RPBE predicts that B at the Σ5(001) twist GB in fcc Rh (1.38 solute atoms per nm²) (remark: the same calculation in r2SCAN missed its lab check) has an impurity segregation energy at its preferred segregation site, relative to its preferred site in bulk rhodium (negative if bound) of -0.84 eV.